First-principles data

DFT-r2SCAN run on tetragonal Ba2HfN4Zr in #99 finished: ordinary refractive index = 2.562, refractive index nc (E ∥ c) = 2.599